First-principles data

Compound  Theory  Remark  Heat of reaction ΔH at 298 K [kJ/mol]
reaction of MoI₄ with HCOOH to form Mo(HCOO)I₃ and HI in the gas phase  PW6B95-D3(BJ)//ωB97X-D3(BJ)  the same calculation in ωB97M-V missed its lab check on transition metals' reaction enthalpies  37.7